Simulation summary

HSE06 predicts that a Ga-on-Al substitution (Ga_Al) in Pt2PdAl (P4/mbm, tetragonal) (sublattice concentration 1/8) has a substitution energy of 0.8 eV.
r2SCAN gives Cd substituting for In (site 2 of 3) in Ba2Pd3AgIn4 (C222) (1 in 12) a substitution energy of 0.4 eV.
SevenNet-0 (machine-learned potential) predicts that a S-on-O substitution (S_O) (next to 3 Lu) in La2LuScO6 (P-6m2, hexagonal) (sublattice concentration 1/24) has a substitution energy of 3.4 eV.
MACE-MPA-0 (machine-learned potential) gives a N-on-O substitution (N_O) in BiGaO3 (R-3, rhombohedral) (sublattice concentration 1/24) a substitution energy of 4.2 eV.
r2SCAN predicts that a Pb-on-Al substitution (Pb_Al) in A15 Mo3Al (sublattice concentration 1/8) has a substitution energy of 2.7 eV.
r²SCAN+SOC predicts that a P-on-C substitution (P_C) (site 3 of 4) in Hf2TiC3 (P-3m1, trigonal) (sublattice concentration 1/24) (remark: doubtful: it includes the strain energy of another functional's geometry) has a substitution energy of 1.0 eV.
PET-OMat-S (machine-learned potential) gives Sr substituting for Ca in Ca2AgGa6Sn (C222) (1 in 6) a substitution energy of -0.2 eV.
LDA predicts that Hg substituting for Au in Au2Cu13 (P-1) (1 in 4) (remark: doubtful: it includes the strain energy of another functional's geometry) has a substitution energy of 0.0 eV.
r²SCAN+SOC predicts that Ta substituting for Zr in ZrCu2Sn (P63/mmc) (1 in 8) (remark: doubtful: it includes the strain energy of another functional's geometry) has a substitution energy of 2.4 eV.
BEEF-vdW gives a Pt-on-Ni substitution (Pt_Ni) in BaNiSnGe2 (I4mm, tetragonal) (sublattice concentration 1/5) a substitution energy of -1.0 eV.
r²SCAN+rVV10 predicts that a Mn-on-Ag substitution (Mn_Ag) (2-fold site) in AgSbS2 (P-1, triclinic) (sublattice concentration 1/8) has a substitution energy of -0.5 eV.
vdW-DF2 gives a Ge-on-Nb substitution (Ge_Nb) in NbTe4 (C2/c, monoclinic) (sublattice concentration 1/6) (remark: doubtful) a substitution energy of 2.0 eV.
r2SCAN predicts that a Li-on-Ni substitution (Li_Ni) in NiWO4 (P2/c, monoclinic) (sublattice concentration 1/4) (remark: not the ground state; doubtful: two programs disagree under PBEsol) has a substitution energy of -0.6 eV.
OFR2 predicts that a W-on-Sn substitution (W_Sn) in Cu2HgSnTe4 (I-42m, tetragonal) (sublattice concentration 1/4) (remark: doubtful: it includes the strain energy of another functional's geometry) has a substitution energy of 2.4 eV.
r2SCAN gives Al substituting for Si in LaRh6Si3Sb (P-6m2) (1 in 9) a substitution energy of 0.1 eV.
HSE06 predicts that a Ge-on-As substitution (Ge_As) in Sc4AsS4 (I4/m, tetragonal) (sublattice concentration 1/4) has a substitution energy of 1.8 eV.
PBEsol+D3 predicts that a Br-on-Cl substitution (Br_Cl) (site 1 of 2) in RbICl6 (C2/m, monoclinic) (sublattice concentration 1/24) (remark: doubtful: it includes the strain energy of another functional's geometry) has a substitution energy of 0.2 eV.
r2SCAN gives Fe substituting for Pd in Pd3Se8 (R-3) (1 in 9) a substitution energy of 0.1 eV.
HSE06+D3(BJ) predicts that a Se-on-S substitution (Se_S) in AuAg2S2 (I4/mmm, tetragonal) (sublattice concentration 1/10) has a substitution energy of 0.2 eV.
PBEsol gives a Ga-on-W substitution (Ga_W) in HfWSi (Pnma, orthorhombic) (sublattice concentration 1/8) a substitution energy of 1.0 eV.
MACE-MPA-0 (machine-learned potential) gives a Ge-on-Ga substitution (Ge_Ga) in V6IrGa (Pm-3, cubic) (sublattice concentration 1/4) a substitution energy of -0.4 eV.
HSE06 predicts that an As-on-Mg substitution (As_Mg) in AlB2-type MgB2 (P6/mmm, hexagonal) (sublattice concentration 1/18) (remark: doubtful: it includes the strain energy of another functional's geometry) has a substitution energy of 2.3 eV.
optB88-vdW gives Sc substituting for Li in ferroelectric LiTaO3 (R3c) (1 in 8) (remark: doubtful: it includes the strain energy of another functional's geometry) a substitution energy of -0.2 eV.
BEEF-vdW predicts that a W-on-Sb substitution (W_Sb) (site 1 of 2) in Y6Bi2Sb3Te (P-1, triclinic) (sublattice concentration 1/9) (remark: doubtful: it includes the strain energy of another functional's geometry) has a substitution energy of 6.2 eV.